DFT results

formula, space group, system, method, remark, surface energy σ [J/m2], expt.
CoNiSi4, P4/mmm, "(101) surface, 12.3 Å film", PBEsol, -, 1.56, -
(10-10)-oriented GaSn surface, "P63/mmc, #194", 3.8 Å film, LDA, doubtful: it includes the strain energy of another functional's geometry, 0.64, -
CoCu, P-6m2, "(11-20) surface, 6.2 Å film", PBE, -, 1.91, -
CaPd2As2, I4/mmm, "(100) surface, 4.3 Å film", PBEsol, -, 0.84, -
(11-20)-oriented KCaCO3F surface, "P-6m2, #187", 5.2 Å film, PET-OMAD-S+D3(BJ) (machine-learned potential), -, 0.65, -
(11-20)-oriented anti-CdCl2-type Cs2O surface, "R-3m, #166", 10.3 Å film, LDA, doubtful: it includes the strain energy of another functional's geometry, 0.28, -
(110)-oriented Fe2CoNiB2 surface, "Fmm2, #42", 3.6 Å film, PBEsol, -, 2.80, -
(010)-oriented CoNiSi2 surface, "Pmc21, #26", 5.8 Å film, LDA, doubtful: it includes the strain energy of another functional's geometry, 3.45, -
(10-10)-oriented NiAs-type TiS surface, -, 8.3 Å film, PBE, doubtful: it includes the strain energy of another functional's geometry, 1.16, -
(010)-oriented HfZrSi2 surface, "Pmc21, #26", 15.9 Å film, PET-MAD-S 1.6 (machine-learned potential), -, 2.31, -
(110)-oriented NaTl-type LiAl surface, -, 8.9 Å film, LDA, doubtful: it includes the strain energy of another functional's geometry, 0.88, -
(110)-oriented CuAlTe2 surface, "I-42d, #122", 10.8 Å film, PBE, -, 0.32, -
(010)-oriented FeCoB surface, "Pbcm, #57", 7.5 Å film, MACE-MPA-0 (machine-learned potential), -, 3.24, -
BSbO4, I-4, "(100) surface, 9.6 Å film", LDA, doubtful: it includes the strain energy of another functional's geometry, 1.34, -
(100)-oriented Ti2PtNiSi2 surface, "Pmn21, #31", 3.7 Å film, r2SCAN, -, 2.35, -
(11-20)-oriented AuAgIn surface, "R3m, #160", 6.2 Å film, r2SCAN, doubtful: it includes the strain energy of another functional's geometry, 0.55, -
(11-20)-oriented CdHgSSe surface, "R3m, #160", 4.2 Å film, MACE-MPA-0+D3(BJ) (machine-learned potential), -, 0.33, -
MoGe2, Pnma, "(100) surface, 9.5 Å film", PET-MAD-S 1.6 (machine-learned potential), -, 1.72, -
(010)-oriented Zr2NiP surface, "P21/m, #11", 3.6 Å film, LDA, doubtful: it includes the strain energy of another functional's geometry, 2.37, -
(10-10)-oriented RhCo2 surface, "P-3m1, #164", 9.0 Å film, PET-OMat-S (machine-learned potential), -, 2.27, -
(100)-oriented TiWO5 surface, "Pmn21, #31", 3.8 Å film, PBEsol, -, 0.48, -
alpha-Ta2C, P-3m1, "(10-10) surface, 5.4 Å film", PBEsol, -, 3.83, -
(100)-oriented CoNiAl2 surface, "Pmma, #51", 8.1 Å film, r2SCAN, doubtful: it includes the strain energy of another functional's geometry, 1.96, -
delta-AuSn, P63/mmc, "(11-20) surface, 4.3 Å film", PET-MAD-S 1.6 (machine-learned potential), -, 0.60, -
(100)-oriented O'3-NaNiO2 surface, "C2/m, #12", 7.5 Å film, r2SCAN, doubtful: the cell's symmetry or starting geometry may have kept it from a lower structure, 1.52, -
TiNbRu4Al2, R-3m, "(10-10) surface, 6.2 Å film", PBEsol, -, 3.01, -
(001)-oriented TiPtSi surface, "Pnma, #62", 11.1 Å film, PBE, -, 2.25, -
Au, Fm-3m, "(111) surface, 9.4 Å film", r²SCAN+D3(BJ), doubtful: it includes the strain energy of another functional's geometry, 1.26, Au (Fm-3m): mean surface energy 1.39 J/m² (polycrystal)
GeSb2Te4, R-3m, "(10-11) surface, 11.0 Å film", PET-OMAD-S (machine-learned potential), -, 0.34, -
CsTlP2S6, Imm2, "(100) surface, 14.2 Å film", PBE, doubtful: it includes the strain energy of another functional's geometry, 0.09, -
(110)-oriented W6C5 surface, "C2/m, #12", 8.7 Å film, PBEsol, -, 2.43, -
(010)-oriented Nb4CN surface, "P21/m, #11", 4.7 Å film, PBEsol, -, 3.05, -